DFT results

- monoclinic Ag2HgSe3SnTe [Cm]: DFT-r2SCAN calculated energy band gap 0.00 eV
- tetragonal Al2SeSi [I-42d]: r2SCANh, of the electrons alone, at long wavelengths birefringence Δn 0.049, refr. index 2.919
- rhombohedral BiNaO6Pb2 [R3]: r2SCAN with the gap of HSE06, with independent particles imaginary part of the film's refractive index at 633 nm 0.00, refractive index n of the film at 633 nm 2.94
- tetragonal InLa4Sb2 [I-42d]: r2SCAN+rVV10 bulk modulus B0 53 GPa
- cubic cobalt gallate [Fd-3m]: Boltzmann equation in the hybrid HSE06 off-diagonal fraction κOD/κL at 300 K from phonon Boltzmann transport at the HSE06 level 3.50 %, HSE06 mean relative line width of the phonon modes at 300 K from the Peierls-Boltzmann equation 1.57 %
- chalcopyrite silver aluminium telluride: HSE06, on the structure from r2SCAN+rVV10 ε∞ (HSE06) 7.19
- orthorhombic Cl4NaSc [Pbcn]: Boltzmann equation in r2SCAN off-diagonal fraction κOD/κL at 300 K (BTE, r2SCAN) 35.00 %, max-to-min anisotropy ratio of the phonon thermal conductivity at 300 K from r²SCAN BTE calculations 1.74, lattice contribution to the thermal conductivity along the least conducting axis at 300 K, calculated by solving the BTE with the r²SCAN functional 0.63 W m⁻¹ K⁻¹, mean fractional phonon linewidth at T = 300 K from r²SCAN Boltzmann transport calculations 5.90 %, lattice thermal conductivity (κxx + κyy + κzz)/3 at 300 K in r2SCAN 0.80 W m⁻¹ K⁻¹
- hcp hafnium, (0001) facet: DFT-r2SCAN surface energy per unit area 1.95 J/m²
- orthorhombic AlO5Ti2 [Cmcm]: DFT-HSE06 calculated minimum direct energy gap 0.54 eV
- cubic GeO7V2 [Pa-3]: DFT-HSE06 calculated minimum direct energy gap 4.10 eV, crystallographic density Dx 3.25 g/cm^3, energy above the lowest-energy combination of other phases -5 meV per atom
- body-centered cubic tungsten, spin-orbit: if heavy: Ziman's formula (on r2SCAN's electron-phonon coupling, with PBEsol's spin-orbit correction) (1/ρ)(dρ/dT) of the phonon-limited resistivity at 300 K in r2SCAN with any SOC correction 0.369 % per K
- Si3As4 [P-43m]: r2SCAN+rVV10 κph,a (300 K, r2SCAN BTE) 20.43 W m⁻¹ K⁻¹, lattice contribution to the thermal conductivity along b at 300 K (Boltzmann transport, r2SCAN meta-GGA) 20.43 W m⁻¹ K⁻¹, lattice thermal conductivity κL in the c direction at 300 K from the phonon BTE with the r2SCAN functional 20.43 W m⁻¹ K⁻¹, phonon mean free path at which the normalized cumulative κL reaches 0.5 (BTE with r2SCAN, T = 300 K) 87.9 nm, average LTC at 300 K excluding isotope scattering, from r2SCAN Boltzmann transport calculations 20.72 W m⁻¹ K⁻¹, 4-phonon to total scattering rate ratio for heat-carrying modes (phonon BTE, r2SCAN, 300 K) 5.0 %
- cubic Tc2TiV [Fm-3m]: DFT-r2SCAN crystallographic density Dx 8.66 g/cm^3, energy above the lowest-energy combination of other phases 6 meV per atom, E_coh per atom 5.97 eV atom⁻¹, total density of states (TDOS) at EF 0.71 per eV per atom
- Ag2ZnSiTe4 [I-4]: DFT-HSE06 calculated minimum direct energy gap 1.53 eV
- monoclinic CaPd3Si2 [C2/m]: DFT-r2SCAN bulk modulus B0 127 GPa
- orthorhombic O5SnZr2 [Cmmm]: DFT-HSE06 calculated minimum direct energy gap 2.39 eV, crystallographic density Dx 5.65 g/cm^3, energy above the lowest-energy combination of other phases 265 meV per atom
- hexagonal dinickel silicide [P-62m], (30-32) facet, spin polarisation off: DFT-r2SCAN electron work function 4.85 eV [lab value: Ni2Si (Pnma): work function = 4.94 eV]
- Pd5HgZn2 [I4/mmm], (100) surface: r2SCAN+rVV10 electron work function 4.77 eV
- spinel zinc rhodium oxide: the Bethe-Salpeter equation (on r2SCAN's bands) Bethe-Salpeter binding energy Eb of the first singlet exciton 0.379 eV, energy of the first non-dark singlet exciton relative to the lowest singlet 111 meV
- monoclinic Al2S5Zn2 [P21]: r2SCAN+rVV10 cell volume per atom 20.4 Å^3/atom
- CeSiO4 [I41/amd]: r2SCAN+rVV10 modulus of rigidity 62 GPa, Young's modulus 167 GPa
- tetragonal N2Sr2Zn [I4/mmm]: DFT-HSE06 calculated minimum direct energy gap 1.67 eV, calculated Eg (with SOC) 1.64 eV
- trigonal PbPt2Te3 [P-3m1]: optB86b-vdW E_f -0.36 eV atom⁻¹
- pseudobrookite-type O5Sc2Ti: DFT-HSE06 calculated energy band gap 4.93 eV